transition-state theory on optB88-vdW//r²SCAN+rVV10 run on a-Si3N4 with an areal density of 4.3 per nm² for NH2 and 4.3 per nm² for NH, reaction N-H* + Ru(tmm)(CO)3 → N-Ru(CO)3(tmm·H)* (Ru(tmm)(CO)3 = tricarbonyl(trimethylenemethane)ruthenium) at a full inhibitor layer of HCOOH (bound by HCOOH + NH2* → CHO2* + NH3; 4.3 per nm²), 1.16 nm² cell, gas at 10 Pa (remark: not checked against measurements; from a constrained structure, not a true saddle; its edge-sharing tetrahedra may be unusually reactive; one patch of a glass that a learned potential made; the slab has a lower form; the true top may be higher; with estimated vibrations) finished: Arrhenius Ea of the reaction from the adsorbed state at 250 °C = 1.37 eV, decadic logarithm of the rate coefficient in s⁻¹ for reaction out of the adsorbed state at 250 °C = 0.0, log10 of the backward rate constant (s⁻¹) at 250 °C = 3.3, log10 of the gross forward rate per site in s⁻¹ at 250 °C, not corrected for the reverse reaction = -6.8
B3LYP-D4/C-PCM run on first intermediate in the cleavage of the Ge–Si bond of the SiGe cluster model Ge(SiH3)F2-SiH3 by HF2⁻ in water, 3 further explicit waters, etchant at 1 mol/L, associative path; at this point: adduct finished: Ge–Si distance to the leaving group = 2.396 Å, internuclear separation R(Ge–O) of the new bond = 1.845 Å, bond angle between the newly attached and departing groups = 115 °
harmonic transition-state theory on optB88-vdW//rev-vdW-DF2 run on Mo(PF3)* → Mo* + PF3* on the Si-terminated (110) surface of Mo3Si (remark: the same calculation in rev-vdW-DF2 missed its lab check on barriers; no saddle was found on the path) finished: log10 of the forward rate constant in s⁻¹ at 200 °C = 2.8, log10 of the forward rate constant in s⁻¹ at 300 °C = 5.0, log10 of the forward rate constant in s⁻¹ at 400 °C = 6.5, base-10 logarithm of the per-site reverse rate constant in s⁻¹ at 300 °C and unit coverages = 5.0
r²SCAN+rVV10 run on short-circuited Pt(001)/PbTiO3(001)/Pt(001) capacitor with a tetragonal P4mm film, 17 cation planes thick, ending in TiO2, fcc Pt strained to fit the film, abrupt single-domain model, with Hf in place of all the outermost cations at its top interface, polarized away from the top interface, planes counted from the interface that the polarization points away from (remark: not checked against measurements) finished: out-of-plane component of the cation–anion relative polar displacement for cation layer 7 = 0.34 Å, out-of-plane component of the cation–anion relative polar displacement for cation layer 8 = 0.48 Å, out-of-plane component of the cation–anion relative polar displacement for cation layer 9 = 0.34 Å, out-of-plane component of the cation–anion relative polar displacement for cation layer 10 = 0.48 Å, out-of-plane component of the cation–anion relative polar displacement for cation layer 11 = 0.34 Å, out-of-plane component of the cation–anion relative polar displacement for cation layer 12 = 0.47 Å
optB88-vdW//rev-vdW-DF2 run on surface decomposition of SiCl2I2* to SiClI2* + Cl* on the Si termination of CoSi2(111) (remark: the same calculation in rev-vdW-DF2 missed its lab check) finished: reaction barrier measured from the adsorbed reactant = 0.98 eV, ETS − E(gas-phase reactant) = 0.27 eV
LAK on r²SCAN geometries run on non-crystalline InGaZnO4, O atom (bonded to 1 In and 2 Ga; 3.06 Å from the defect) at interstitial H (charge -1; as H on metal; nearest metals Ga at 1.9 Å, In at 1.9 Å, Ga at 3.2 Å, Ga at 3.2 Å and Ga at 3.4 Å) (remark: such values missed their lab check; a learned potential made the glass; usually not the lowest form at this charge; includes a lasting rearrangement of the glass) finished: oxygen-17 quadrupolar coupling C_Q = 4.56 MHz
r²SCAN-D4//PBE0-D3(BJ) run on gas-phase reaction Te(OiPr)2 + H2O → Te(OH)(OiPr) + iPrOH (remark: not checked against measurements; the barrier from the reactants' complex may be much higher) finished: ΔH‡ (298 K), one step, relative to separated reactants = 43.7 kJ/mol
PBEsol on HSE06 geometries run on SiO2/4H-SiC stack with (0001) and (000-1) interfaces, Si dangling bond (backed by three O) (charge +1; 4.3 Å into the amorphous SiO2 from the interface at the Si face (0001) of 4H-SiC; nearest its centre are Si at 0.0 Å, O at 1.6 Å and O at 1.6 Å) in a stack (remark: atoms' shifts narrowly missed their lab check; one small model of the interface) finished: change in O 1s binding energy on introducing the defect (initial-state model, single atom, higher in value of 2 kinds of site 3.6 Å from the defect centre) = 1.14 eV, initial-state contribution to the defect-induced O 1s binding-energy shift ΔEB of an individual atom 3.7 Å from the defect center (algebraically lower of 2 distinct shifts at that distance) = 0.52 eV, change in O 1s binding energy on introducing the defect (initial-state model, single atom, higher in value of 2 kinds of site 3.7 Å from the defect centre) = 0.81 eV
r²SCAN on r²SCAN+rVV10 geometries run on hydrogenated amorphous carbon (a-C:H) with 36% H (modelled as C96H54), one N2 molecule, at one cell's bottleneck, centred 1.81 Å from the nearest atom of the undisturbed glass, closest contact N to H 1.89 Å (remark: not checked against measurements; the glass is a bond-switching model; for the intact gas, which may also react with the glass) finished: activation energy of permeability (peak of the lowest-barrier path across the glass, gas-phase reference) = 1.48 eV, bottleneck energy of the easiest diffusion path through the glass, relative to the most stable site = 1.53 eV
RPBE run on Al vacancy on Al-terminated θ-CuAl2(001), ideal cut, lowest-energy termination (remark: not checked against measurements) finished: E_f,eff (300 °C, stoichiometric bulk reference) = 0.55 eV
TASK on r²SCAN geometries run on aluminum-doped silicon (Fd-3m) with a substitutional dopant concentration of 9.2×10²⁰ cm⁻³ (1.85 at.%), periodic array of neutral dopants, at the undoped r2SCAN lattice, no spin-orbit coupling (remark: not checked against measurements) finished: Fermi level position below the valence band maximum of the undoped host at the same hole concentration with a jellium background = 0.323 eV
r2SCAN run on diamond-cubic germanium, interstitial Pt atom finished: dNN(Pt–Ge) at q = 0 = 2.45 Å